{"compound": "gaseous IrS", "system": "name: iridium monosulfide", "method": "binary-encounter-Bethe (BEB) theory on G0W0 levels//ωB97X-D3(BJ)", "remark": "not checked against measurements", "total electron-impact ionization cross section at 70 eV [Å²]": 11.1, "total electron-impact ionization cross section at 100 eV [Å²]": 10.5, "total electron-impact ionization cross section at 200 eV [Å²]": 8.10, "total electron-impact ionization cross section at 500 eV [Å²]": 4.68, "total electron-impact ionization cross section at 1000 eV [Å²]": 2.82}
{"compound": "gaseous Al(vinyl)Cl", "system": "name: chloro(vinyl)aluminium", "method": "binary-encounter-Bethe (BEB) theory on G0W0 levels//ωB97X-D3(BJ)", "remark": "not checked against measurements", "total electron-impact ionization cross section at 70 eV [Å²]": 12.0, "total electron-impact ionization cross section at 100 eV [Å²]": 11.3, "total electron-impact ionization cross section at 200 eV [Å²]": 8.58, "total electron-impact ionization cross section at 500 eV [Å²]": 4.85, "total electron-impact ionization cross section at 1000 eV [Å²]": 2.89}
{"compound": "gaseous AgH", "system": "name: silver monohydride", "method": "binary-encounter-Bethe (BEB) theory on G0W0 levels//ωB97X-D3(BJ)", "remark": "not checked against measurements", "total electron-impact ionization cross section at 70 eV [Å²]": 6.35, "total electron-impact ionization cross section at 100 eV [Å²]": 6.28, "total electron-impact ionization cross section at 200 eV [Å²]": 5.26, "total electron-impact ionization cross section at 500 eV [Å²]": 3.28, "total electron-impact ionization cross section at 1000 eV [Å²]": 2.04}
{"compound": "gaseous PHCl", "system": "name: chlorohydridophosphorus", "method": "binary-encounter-Bethe (BEB) theory on G0W0 levels//ωB97X-D3(BJ)", "remark": "not checked against measurements", "total electron-impact ionization cross section at 70 eV [Å²]": 7.59, "total electron-impact ionization cross section at 100 eV [Å²]": 7.11, "total electron-impact ionization cross section at 200 eV [Å²]": 5.31, "total electron-impact ionization cross section at 500 eV [Å²]": 2.97, "total electron-impact ionization cross section at 1000 eV [Å²]": 1.76}
{"compound": "gaseous WClBr", "system": "name: bromochlorotungsten", "method": "binary-encounter-Bethe (BEB) theory on G0W0 levels//ωB97X-D3(BJ)", "remark": "not checked against measurements; a ground state's spin is unsure", "total electron-impact ionization cross section at 70 eV [Å²]": 13.8, "total electron-impact ionization cross section at 100 eV [Å²]": 13.0, "total electron-impact ionization cross section at 200 eV [Å²]": 9.86, "total electron-impact ionization cross section at 500 eV [Å²]": 5.60, "total electron-impact ionization cross section at 1000 eV [Å²]": 3.35}
{"compound": "gaseous Zn(SiH3)2", "system": "name: bis(silyl)zinc", "method": "binary-encounter-Bethe (BEB) theory on G0W0 levels//ωB97X-D3(BJ)", "remark": "not checked against measurements", "total electron-impact ionization cross section at 70 eV [Å²]": 12.8, "total electron-impact ionization cross section at 100 eV [Å²]": 12.0, "total electron-impact ionization cross section at 200 eV [Å²]": 9.27, "total electron-impact ionization cross section at 500 eV [Å²]": 5.56, "total electron-impact ionization cross section at 1000 eV [Å²]": 3.45}
{"compound": "gaseous SiMe(SiH3)", "system": "name: methyl(silyl)silicon", "method": "binary-encounter-Bethe (BEB) theory on G0W0 levels//ωB97X-D3(BJ)", "remark": "not checked against measurements", "total electron-impact ionization cross section at 70 eV [Å²]": 12.2, "total electron-impact ionization cross section at 100 eV [Å²]": 11.2, "total electron-impact ionization cross section at 200 eV [Å²]": 8.20, "total electron-impact ionization cross section at 500 eV [Å²]": 4.52, "total electron-impact ionization cross section at 1000 eV [Å²]": 2.67}
{"compound": "gaseous SnCl2(thf)", "system": "name: dichloro(tetrahydrofuran)tin", "method": "binary-encounter-Bethe (BEB) theory on G0W0 levels//ωB97X-D3(BJ)", "remark": "not checked against measurements", "total electron-impact ionization cross section at 70 eV [Å²]": 23.8, "total electron-impact ionization cross section at 100 eV [Å²]": 22.8, "total electron-impact ionization cross section at 200 eV [Å²]": 17.7, "total electron-impact ionization cross section at 500 eV [Å²]": 10.2, "total electron-impact ionization cross section at 1000 eV [Å²]": 6.13}
{"compound": "gaseous CHBr", "system": "name: bromomethylene", "method": "binary-encounter-Bethe (BEB) theory on G0W0 levels//ωB97X-D3(BJ)", "remark": "not checked against measurements; a ground state's spin is unsure", "total electron-impact ionization cross section at 70 eV [Å²]": 6.63, "total electron-impact ionization cross section at 100 eV [Å²]": 6.27, "total electron-impact ionization cross section at 200 eV [Å²]": 4.77, "total electron-impact ionization cross section at 500 eV [Å²]": 2.70, "total electron-impact ionization cross section at 1000 eV [Å²]": 1.61}
{"compound": "gaseous TiCp(OMe)3", "system": "name: (cyclopentadienyl)trimethoxotitanium", "method": "binary-encounter-Bethe (BEB) theory on G0W0 levels//ωB97X-D3(BJ)", "remark": "not checked against measurements", "total electron-impact ionization cross section at 70 eV [Å²]": 30.6, "total electron-impact ionization cross section at 100 eV [Å²]": 30.1, "total electron-impact ionization cross section at 200 eV [Å²]": 24.4, "total electron-impact ionization cross section at 500 eV [Å²]": 14.6, "total electron-impact ionization cross section at 1000 eV [Å²]": 8.91}
{"compound": "gaseous MoCl5(SMe)", "system": "name: pentachloro(methanethiolato)molybdenum", "method": "binary-encounter-Bethe (BEB) theory on G0W0 levels//ωB97X-D3(BJ)", "remark": "not checked against measurements; spin-contaminated", "total electron-impact ionization cross section at 70 eV [Å²]": 29.7, "total electron-impact ionization cross section at 100 eV [Å²]": 28.3, "total electron-impact ionization cross section at 200 eV [Å²]": 21.7, "total electron-impact ionization cross section at 500 eV [Å²]": 12.4, "total electron-impact ionization cross section at 1000 eV [Å²]": 7.45}
{"compound": "gaseous SbH2Br", "system": "name: bromodihydridoantimony", "method": "binary-encounter-Bethe (BEB) theory on G0W0 levels//ωB97X-D3(BJ)", "remark": "not checked against measurements", "total electron-impact ionization cross section at 70 eV [Å²]": 10.0, "total electron-impact ionization cross section at 100 eV [Å²]": 9.16, "total electron-impact ionization cross section at 200 eV [Å²]": 6.63, "total electron-impact ionization cross section at 500 eV [Å²]": 3.62, "total electron-impact ionization cross section at 1000 eV [Å²]": 2.13}
{"compound": "gaseous SnCl2(OH)", "system": "name: dichloro(hydroxo)tin", "method": "binary-encounter-Bethe (BEB) theory on G0W0 levels//ωB97X-D3(BJ)", "remark": "not checked against measurements", "total electron-impact ionization cross section at 70 eV [Å²]": 12.4, "total electron-impact ionization cross section at 100 eV [Å²]": 11.9, "total electron-impact ionization cross section at 200 eV [Å²]": 9.29, "total electron-impact ionization cross section at 500 eV [Å²]": 5.35, "total electron-impact ionization cross section at 1000 eV [Å²]": 3.21}
{"compound": "gaseous Si(SiH3)2", "system": "name: bis(silyl)silicon", "method": "binary-encounter-Bethe (BEB) theory on G0W0 levels//ωB97X-D3(BJ)", "remark": "not checked against measurements", "total electron-impact ionization cross section at 70 eV [Å²]": 13.7, "total electron-impact ionization cross section at 100 eV [Å²]": 12.4, "total electron-impact ionization cross section at 200 eV [Å²]": 8.91, "total electron-impact ionization cross section at 500 eV [Å²]": 4.83, "total electron-impact ionization cross section at 1000 eV [Å²]": 2.83}
{"compound": "gaseous Ru(C2Me2)(CO)3", "system": "name: (2-butyne)tricarbonylruthenium", "method": "binary-encounter-Bethe (BEB) theory on G0W0 levels//ωB97X-D3(BJ)", "remark": "not checked against measurements", "total electron-impact ionization cross section at 70 eV [Å²]": 25.4, "total electron-impact ionization cross section at 100 eV [Å²]": 25.1, "total electron-impact ionization cross section at 200 eV [Å²]": 20.6, "total electron-impact ionization cross section at 500 eV [Å²]": 12.4, "total electron-impact ionization cross section at 1000 eV [Å²]": 7.61}
{"compound": "gaseous TeCl2", "system": "name: tellurium dichloride", "method": "binary-encounter-Bethe (BEB) theory on G0W0 levels//ωB97X-D3(BJ)", "remark": "not checked against measurements", "total electron-impact ionization cross section at 70 eV [Å²]": 12.1, "total electron-impact ionization cross section at 100 eV [Å²]": 11.3, "total electron-impact ionization cross section at 200 eV [Å²]": 8.39, "total electron-impact ionization cross section at 500 eV [Å²]": 4.68, "total electron-impact ionization cross section at 1000 eV [Å²]": 2.77}
{"compound": "gaseous AlBr", "system": "name: aluminium monobromide", "method": "binary-encounter-Bethe (BEB) theory on G0W0 levels//ωB97X-D3(BJ)", "remark": "not checked against measurements", "total electron-impact ionization cross section at 70 eV [Å²]": 8.04, "total electron-impact ionization cross section at 100 eV [Å²]": 7.25, "total electron-impact ionization cross section at 200 eV [Å²]": 5.18, "total electron-impact ionization cross section at 500 eV [Å²]": 2.80, "total electron-impact ionization cross section at 1000 eV [Å²]": 1.64}
{"compound": "gaseous GaF(NH2)", "system": "name: amidofluorogallium", "method": "binary-encounter-Bethe (BEB) theory on G0W0 levels//ωB97X-D3(BJ)", "remark": "not checked against measurements", "total electron-impact ionization cross section at 70 eV [Å²]": 6.89, "total electron-impact ionization cross section at 100 eV [Å²]": 7.00, "total electron-impact ionization cross section at 200 eV [Å²]": 6.10, "total electron-impact ionization cross section at 500 eV [Å²]": 4.00, "total electron-impact ionization cross section at 1000 eV [Å²]": 2.58}
{"compound": "gaseous GeClI", "system": "name: chloroiodogermylene", "method": "binary-encounter-Bethe (BEB) theory on G0W0 levels//ωB97X-D3(BJ)", "remark": "not checked against measurements", "total electron-impact ionization cross section at 70 eV [Å²]": 12.7, "total electron-impact ionization cross section at 100 eV [Å²]": 11.6, "total electron-impact ionization cross section at 200 eV [Å²]": 8.46, "total electron-impact ionization cross section at 500 eV [Å²]": 4.63, "total electron-impact ionization cross section at 1000 eV [Å²]": 2.73}
{"compound": "gaseous TiPhCl3", "system": "name: trichloro(phenyl)titanium", "method": "binary-encounter-Bethe (BEB) theory on G0W0 levels//ωB97X-D3(BJ)", "remark": "not checked against measurements", "total electron-impact ionization cross section at 70 eV [Å²]": 27.3, "total electron-impact ionization cross section at 100 eV [Å²]": 26.4, "total electron-impact ionization cross section at 200 eV [Å²]": 20.7, "total electron-impact ionization cross section at 500 eV [Å²]": 12.0, "total electron-impact ionization cross section at 1000 eV [Å²]": 7.26}
{"compound": "gaseous YCl2(SMe)", "system": "name: dichloro(methanethiolato)yttrium", "method": "binary-encounter-Bethe (BEB) theory on G0W0 levels//ωB97X-D3(BJ)", "remark": "not checked against measurements", "total electron-impact ionization cross section at 70 eV [Å²]": 18.6, "total electron-impact ionization cross section at 100 eV [Å²]": 17.6, "total electron-impact ionization cross section at 200 eV [Å²]": 13.4, "total electron-impact ionization cross section at 500 eV [Å²]": 7.64, "total electron-impact ionization cross section at 1000 eV [Å²]": 4.57}